Calculated properties

CHCHCCHO* + O* -> CHCHCCO* + OH* on Cu (111) by RPBE//rev-vdW-DF2 => energy barrier measured from the isolated adsorbed reactants 1.49 eV